Simulation summary

According to r2SCAN, a N interstitial (N_i) in SrAl3 (#194) has a net spin moment change of the simulation cell after inserting one nitrogen atom of 0.00 μ_B.